Within PBEsol, cubic HGaO2 in P213 is found to have an E − E(Pmn21) of 89.45 meV atom⁻¹.